Simulation summary

* Sb atom inserted into amorphous Si3N4, E_F at midgap: PBEsol on r²SCAN geometries (remark: not checked against measurements; a learned potential made the glass; the guest binds to a flaw of the glass in some cells) most stable charge state 1 e
* gas-phase electron-impact dissociative ionization e + RuOF4 → RuF4⁺ + O + 2e: B2GP-PLYP-D3(BJ)//ωB97X-D3(BJ) (remark: not checked against measurements; a ground state's spin is unsure) thermochemical threshold energy at 0 K 15.47 eV